| formula | system | theory | remark | pressure coefficient of the transition level's height above the valence band (+1/0) [meV/GPa] | pressure coefficient of the transition level's depth below the conduction band (+1/0) [meV/GPa] |
|---|---|---|---|---|---|
| rhombohedral perovskite AlLaO3 | strontium at the lanthanum position, in its lowest form at each charge | HSEsol | rough, as the host's stress is far from linear; not checked against measurements | -4 | -7 |